Simulation summary

orthorhombic lanthanum nickel carbide in Amm2, r2SCAN-relaxed structure, a < b < c
functional: DFT-HSE06
a-axis ρ₀λ figure of merit in the constant-mean-free-path approximation: 11.3 ×10⁻¹⁶ Ω m²
product of bulk resistivity and electron mean free path for current along b, with constant mean free path: 20.5 ×10⁻¹⁶ Ω m²
ρ₀λ product along c (constant mean free path approximation): 37.3 ×10⁻¹⁶ Ω m²
ρλ (constant λ, from direction-averaged σ): 18.3 ×10⁻¹⁶ Ω m²

L12 ScPt3 in Pm-3m, r2SCAN structure
functional: DFT-r2SCAN
ρλ at constant λ: 10.2 ×10⁻¹⁶ Ω m²

TlCu4Se3 in P4/mmm, r2SCAN structure
functional: LAK
a-axis ρ₀λ figure of merit in the constant-mean-free-path approximation: 23.8 ×10⁻¹⁶ Ω m²
ρ₀λ product along c (constant mean free path approximation): 152 ×10⁻¹⁶ Ω m²
ρλ (constant λ, from direction-averaged σ): 33.1 ×10⁻¹⁶ Ω m²

NaAlSi in P4/nmm, r2SCAN structure
functional: DFT-r2SCAN
a-axis ρ₀λ figure of merit in the constant-mean-free-path approximation: 56.9 ×10⁻¹⁶ Ω m²
ρ₀λ product along c (constant mean free path approximation): 919 ×10⁻¹⁶ Ω m²
ρλ (constant λ, from direction-averaged σ): 82.8 ×10⁻¹⁶ Ω m²

hcp Pb in P63/mmc, r2SCAN structure
functional: DFT-HSE06
a-axis ρ₀λ figure of merit in the constant-mean-free-path approximation: 8.96 ×10⁻¹⁶ Ω m²
ρ₀λ product along c (constant mean free path approximation): 7.85 ×10⁻¹⁶ Ω m²
ρλ (constant λ, from direction-averaged σ): 8.55 ×10⁻¹⁶ Ω m²

half-Heusler magnesium silver antimonide, r2SCAN lattice parameters and atomic positions
functional: LAK
remark: without dispersion, so weakly bound layers or chains may lie too far apart
ρλ at constant λ: 46.6 ×10⁻¹⁶ Ω m²

orthorhombic Ge2 Pt3 in Cmcm, geometry optimized at the r²SCAN level, axis convention a < c < b
functional: DFT-HSE06
a-axis ρ₀λ figure of merit in the constant-mean-free-path approximation: 9.07 ×10⁻¹⁶ Ω m²
product of bulk resistivity and electron mean free path for current along b, with constant mean free path: 16.4 ×10⁻¹⁶ Ω m²
ρ₀λ product along c (constant mean free path approximation): 16.7 ×10⁻¹⁶ Ω m²
ρλ (constant λ, from direction-averaged σ): 13.0 ×10⁻¹⁶ Ω m²

orthorhombic Au4 K1 Sn6 in Fddd, r2SCAN-relaxed structure, a < b < c
functional: DFT-PBEsol
a-axis ρ₀λ figure of merit in the constant-mean-free-path approximation: 21.8 ×10⁻¹⁶ Ω m²
product of bulk resistivity and electron mean free path for current along b, with constant mean free path: 19.7 ×10⁻¹⁶ Ω m²
ρ₀λ product along c (constant mean free path approximation): 56.6 ×10⁻¹⁶ Ω m²
ρλ (constant λ, from direction-averaged σ): 26.2 ×10⁻¹⁶ Ω m²

cubic In1 Li2 Pd1 in F-43m
functional: LAK
remark: not checked against measurements
ρλ at constant λ: 8.94 ×10⁻¹⁶ Ω m²

orthorhombic Ge1 Rh1 Sc1 in Pnma, at the r2SCAN equilibrium geometry, lattice constants ordered b < a < c
functional: DFT-PBEsol
a-axis ρ₀λ figure of merit in the constant-mean-free-path approximation: 33.6 ×10⁻¹⁶ Ω m²
product of bulk resistivity and electron mean free path for current along b, with constant mean free path: 19.9 ×10⁻¹⁶ Ω m²
ρ₀λ product along c (constant mean free path approximation): 28.5 ×10⁻¹⁶ Ω m²
ρλ (constant λ, from direction-averaged σ): 26.1 ×10⁻¹⁶ Ω m²

hexagonal Al3 C5 Hf3 in P6_3/mmc, r2SCAN lattice parameters and atomic positions
functional: DFT-r2SCAN
a-axis ρ₀λ figure of merit in the constant-mean-free-path approximation: 22.2 ×10⁻¹⁶ Ω m²
ρ₀λ product along c (constant mean free path approximation): 1460 ×10⁻¹⁶ Ω m²
ρλ (constant λ, from direction-averaged σ): 33.0 ×10⁻¹⁶ Ω m²

tetragonal In1 Ru1 Sc2 in P4/mmm
functional: DFT-HSE06
remark: not checked against measurements
a-axis ρ₀λ figure of merit in the constant-mean-free-path approximation: 25.6 ×10⁻¹⁶ Ω m²
ρ₀λ product along c (constant mean free path approximation): 13.0 ×10⁻¹⁶ Ω m²
product of bulk resistivity and electron mean free path, averaged over current directions, with constant mean free path: 19.4 ×10⁻¹⁶ Ω m²

orthorhombic Al3 Hf2 in Fdd2, r2SCAN-relaxed structure, c < a < b
functional: r2SCAN + SOC
a-axis ρ₀λ figure of merit in the constant-mean-free-path approximation: 20.9 ×10⁻¹⁶ Ω m²
product of bulk resistivity and electron mean free path for current along b, with constant mean free path: 25.8 ×10⁻¹⁶ Ω m²
ρ₀λ product along c (constant mean free path approximation): 13.7 ×10⁻¹⁶ Ω m²
ρλ (constant λ, from direction-averaged σ): 18.8 ×10⁻¹⁶ Ω m²

Ca5Pd6Ge6 in Im-3m, r2SCAN structure
functional: DFT-PBEsol
ρλ at constant λ: 20.7 ×10⁻¹⁶ Ω m²

cubic Cu4 Mg1 Y1 in F-43m, r2SCAN lattice parameters and atomic positions
functional: DFT-HSE06
ρλ at constant λ: 13.0 ×10⁻¹⁶ Ω m²

Heusler Ni2HfAl in Fm-3m
functional: r2SCAN + SOC
remark: not checked against measurements
ρλ at constant λ: 9.86 ×10⁻¹⁶ Ω m²